Computed values

[hybrid DFT (HSE06)] C_S defect in freestanding single-layer 2H-MoS₂ at +2% biaxial strain (remark: such sites, shapes and spins missed their lab check): net magnetic moment from spin at q = 0 = 0.0 μB, shortest C–Mo bond length, charge state 0 = 2.03 Å, Bader charge of the C atom in charge state 0 = -0.86 e, net magnetic moment from spin at q = -1 = 1 μB, shortest C–Mo bond length, charge state -1 = 2.04 Å, Bader charge of the C atom in charge state -1 = -0.93 e
[HSE06-D3(BJ) on r²SCAN+rVV10 geometries] unsupported defect-free monolayer hexagonal BN carrying a single chlorine atom, in the landing configuration: total magnetization = 1 μB, theoretical Γ-point band gap (72-atom sheet supercell) = 1.72 eV
[hybrid DFT (HSE06)] Ga on N's site in free-standing monolayer h-BN (remark: such sites, shapes and spins missed their lab check): net magnetic moment from spin at q = +1 = 1 μB, shortest Ga–B bond length, charge state +1 = 2.31 Å, Bader charge of the Ga atom in charge state +1 = 0.50 e, net magnetic moment from spin at q = 0 = 0.0 μB, shortest Ga–B bond length, charge state 0 = 2.13 Å, Bader charge of the Ga atom in charge state 0 = 0.31 e
[hybrid DFT (HSE06)] interstitial Ag near the a-HfO₂/a-In₃GaZn₂O₈ interface, 0.5 Å into the amorphous In3GaZn2O8 from interface 2, bonded to 4 O at charge +3, bonded to 3 O + 1 Zn at charge +1 (remark: one site in one model): net spin magnetic moment in charge state +2 = 1 μB, nearest-neighbor distance of the Ag atom, to O, charge state +2 = 2.055 Å, intrinsic atomic orbital (IAO) partial charge of Ag in charge state +2 = 1.06 e, peak single-atom spin from Hirshfeld population analysis, on Ag, in the +2 charge state = 0.44 μB
[hybrid DFT (HSE06)] V_O–2H complex near the a-SiO₂/a-InGaZnO₄ interface in model 2, at a depth of 0.5 Å in amorphous InGaZnO₄ from interface 1 (remark: one site in one model; the passivant doesn't stay bonded at the defect): net spin magnetic moment in charge state +4 = 0.00 μB
[hybrid DFT (HSE06)] O vacancy near where Al₂O₃ meets the (0001) face of 4H-SiC, interface 1, 4H-SiC (0001) (Si face)/amorphous Al₂O₃, d = 5.4 Å into the Al₂O₃, site bonded to 3 Al atoms (remark: one site in one model): net spin magnetic moment in charge state +1 = 1 μB, nearest Al–Al spacing across the vacancy for q = +1 = 2.94 Å, peak single-atom spin from Hirshfeld population analysis, on Al, in the +1 charge state = 0.31 μB
[hybrid DFT (HSE06)] an O vacancy near the interface of amorphous HfO2 on amorphous InGaZn4O7, 0.9 Å into the amorphous InGaZn4O7 from interface 2, at a site bonded to 1 Hf + 1 In + 2 Zn (remark: one site in one model): net spin magnetic moment in charge state +2 = 0.00 μB, nearest Zn–Zn spacing across the vacancy for q = +2 = 3.25 Å
[hybrid DFT (HSE06)] single nitrogen vacancy near the interface of fully strained Al₀.₂₅Ga₀.₇₅N on (0001)-oriented GaN, 3.6 Å inside GaN from its N-polar (0001̄) interface with Al₀.₂₅Ga₀.₇₅N (interface 2), bonded to 4 Ga (remark: one site in one model): net spin magnetic moment in charge state +1 = 0.00 μB, nearest Ga–Ga spacing across the vacancy for q = +1 = 3.20 Å
[hybrid DFT (HSE06)] Hf atom in an interstitial position near the boundary between monoclinic HfO₂(001) and amorphous SiO₂, 1.1 Å from interface 2 in a-SiO₂, bonded to 5 O for q = +4 and to 6 O for q = -2 (remark: one site in one model; the defect moves or rebonds away from this site): net spin magnetic moment in charge state -2 = 0.00 μB, nearest-neighbor distance of the Hf atom, to O, charge state -2 = 1.92 Å, intrinsic atomic orbital (IAO) partial charge of Hf in charge state -2 = 1.56 e
[hybrid DFT (HSE06)] silicon dangling bond with two O back-bonds and one Si back-bond near the SiO₂/Si(111) interface, at a depth of 1.4 Å in amorphous SiO₂ from interface 1 (remark: one site in one model): net spin magnetic moment in charge state -1 = 0.00 μB, nearest-neighbor distance of the Si atom, to O, charge state -1 = 1.708 Å, intrinsic atomic orbital (IAO) partial charge of Si in charge state -1 = 0.69 e, peak single-atom spin from Hirshfeld population analysis, on Si, in the -1 charge state = -0.12 μB
[r²SCAN+rVV10] one iridium atom on an unsupported 1T-phase SnS₂ monolayer with one sulfur vacancy on the upper side, adsorbed state for incidence from below: total magnetisation = 1 μB
[hybrid DFT (HSE06)] H interstitial near the Si(001) interface with Si₄O₅N₂, 4.3 Å deep in the amorphous Si₄O₅N₂ measured from interface #1, number of bonds: 1 to N for charge +1 e, 1 to Si for charge -1 e (remark: one site in one model): net spin magnetic moment in charge state +1 = 0.00 μB, nearest-neighbor distance of the H atom, to N, charge state +1 = 1.028 Å, intrinsic atomic orbital (IAO) partial charge of H in charge state +1 = 0.36 e